DFT results

When alpha-AgSbS<sub>2</sub> in C2/c (relaxed from the Cc phase) is calculated with r²SCAN, the energy relative to the C2/c phase is 0.000 meV per atom.

When AsS in P63/mmc is calculated with MACE-MPA-0 (machine-learned potential) (remark: doubtful: it includes the strain energy of another functional's geometry), the energy relative to the C2/c phase is 418.8 meV per atom.